surface-fluorinated monoclinic HfO2(-111) (F coverage: 18.3 atoms/nm²), top Hf atom (originally bonded to 6 F; already out on the surface, 6.3 Å from its lattice site) carrying 2 THF, on a reconstructed surface, cell area 1.31 nm²; r²SCAN+rVV10 (remark: the surface has many rebuilt forms, and lower ones may exist; the surface is metastable, as it has a lower form); Bader charge of the Hf atom: 2.87 e; total Bader charge of the ligands: 0.25 e; outward displacement of the Hf atom: -0.07 Å; length of the Hf atom's shortest bond to the surface: 2.13 Å; number of the Hf atom's remaining bonds to the surface: 3
HfF4(100) with one added HfF4 unit, added Hf atom (originally bonded to 6 F) carrying 4 OCH3 (the surface has 4 F fewer), 1.52 nm² cell; r²SCAN+rVV10; Bader charge of the Hf atom: 2.77 e; total Bader charge of the ligands: -2.47 e; outward displacement of the Hf atom: -0.41 Å; length of the Hf atom's shortest bond to the surface: 2.10 Å; number of the Hf atom's remaining bonds to the surface: 2